First-principles data

RPBE on r²SCAN geometries predicts that Bi on W's site in amorphous W64B20N16 (mean over sites) (remark: not checked against measurements; a learned potential made the glass; only 1 site gave a value; sites were chosen for an easy hop of the host's atom) has an Eb(solute–V_W), neighbouring pair, positive for attraction of 1.42 eV. RPBE on r²SCAN geometries predicts that Si substituting for W in amorphous WSi2 (averaged over sites) (remark: not checked against measurements; a learned potential made the glass; some hops differ from the host atom's; only 2 sites gave a value; sites were chosen for an easy hop of the host's atom) has an Eb(solute–V_W), neighbouring pair, positive for attraction of 0.15 eV and an excess activation energy of vacancy-mediated hopping over W's own (hop barrier difference less vacancy binding) of -1.06 eV. RPBE on r²SCAN geometries predicts that Sn on W's site in amorphous W64B20N16 (mean over sites) (remark: not checked against measurements; a learned potential made the glass; only 2 sites gave a value; sites were chosen for an easy hop of the host's atom) has an Eb(solute–V_W), neighbouring pair, positive for attraction of 0.93 eV, a jump barrier into an adjacent tungsten vacancy of 0.12 eV and an excess activation energy of vacancy-mediated hopping over W's own (hop barrier difference less vacancy binding) of -1.52 eV. PBEsol on r²SCAN geometries predicts that Zn substituting for W in amorphous Ru46W28N26 (averaged over sites) (remark: not checked against measurements; a learned potential made the glass; only 1 site gave a value; sites were chosen for an easy hop of the host's atom) has an Eb(solute–V_W), neighbouring pair, positive for attraction of -0.98 eV and an excess activation energy of vacancy-mediated hopping over W's own (hop barrier difference less vacancy binding) of -0.10 eV. r2SCAN meta-GGA gives Mg substituting for W in amorphous Ta40W35Si25 (averaged over sites) (remark: not checked against measurements; a learned potential made the glass; only 1 site gave a value; sites were chosen for an easy hop of the host's atom) an Eb(solute–V_W), neighbouring pair, positive for attraction of -0.10 eV, a jump barrier into an adjacent tungsten vacancy of 1.53 eV and an excess activation energy of vacancy-mediated hopping over W's own (hop barrier difference less vacancy binding) of -1.14 eV. r2SCAN meta-GGA predicts that Hf on W's site in amorphous W50Si20N30 (mean over sites) (remark: not checked against measurements; a learned potential made the glass; some hops differ from the host atom's; only 2 sites gave a value; sites were chosen for an easy hop of the host's atom) has an Eb(solute–V_W), neighbouring pair, positive for attraction of 0.23 eV and an excess activation energy of vacancy-mediated hopping over W's own (hop barrier difference less vacancy binding) of -0.76 eV. r2SCAN meta-GGA gives Ag on W's site in amorphous W39Si23N38 (mean over sites) (remark: not checked against measurements; a learned potential made the glass; only 1 site gave a value; sites were chosen for an easy hop of the host's atom) an Eb(solute–V_W), neighbouring pair, positive for attraction of 1.33 eV and an excess activation energy of vacancy-mediated hopping over W's own (hop barrier difference less vacancy binding) of -1.85 eV. r2SCAN meta-GGA predicts that Rh substituting for W in amorphous W39Si23N38 (averaged over sites) (remark: not checked against measurements; a learned potential made the glass; only 1 site gave a value; sites were chosen for an easy hop of the host's atom) has an Eb(solute–V_W), neighbouring pair, positive for attraction of 0.56 eV and an excess activation energy of vacancy-mediated hopping over W's own (hop barrier difference less vacancy binding) of -0.11 eV.